Simulation summary

MS-PBEl run on L12 TaIr3 [Pm-3m], (311) surface, 5.9 Å film finished: density of states within about 0.2 eV of the Fermi energy = 1.092 states/eV per atom
r²SCAN+D3(BJ) run on N3 Zr4 [I4/mmm], (100) slab, t_film = 9.1 Å finished: density of states within about 0.2 eV of the Fermi energy = 0.534 states/eV per atom